Compound; Symmetry; Method; Result
AgMn4O8; I4/m; r2SCAN+U; "slope of ln(magnetic moment) vs. ln(volume) 0.51; bulk modulus (K) 163 GPa"
MnPd2Pt8; C2/m; r²SCAN; density of electronic states at εF 1.18 per eV per atom
Y2CrNiSi2C; Cm; r²SCAN; "slope of ln(magnetic moment) vs. ln(volume) 2.34; bulk modulus (K) 124 GPa"
CuZnSn2As4; I-4; r2SCAN+rVV10; DOS(EF) (with SOC) 0.33 per eV per atom